[SevenNet-l3i5 (machine-learned potential)] NiRh2Zr [P4/mmm] (remark: without LO-TO splitting): top optical phonon = 242 cm⁻¹